Simulation summary

When CdSb2 (P-3m1, no. 164) is calculated with PBEsol, the frequency of the lowest Γ-point optical mode (negative values denote imaginary frequencies) is 95.24 1/cm.

We ran MACE-MPA-0 (machine-learned potential) on HfTa4Mo (Amm2, no. 38) and found that its frequency of the lowest Γ-point optical mode (negative values denote imaginary frequencies) is 61.22 1/cm.

When Cr2Ir2Co2GaSi (P-4m2, no. 115) is calculated with r2SCAN, the frequency of the lowest Γ-point optical mode (negative values denote imaginary frequencies) is 107.6 1/cm.

When HfPd2O6 (P-31m) is calculated with MACE-MPA-0+D3(BJ) (machine-learned potential), the frequency of the lowest Γ-point optical mode (negative values denote imaginary frequencies) is 147.3 1/cm.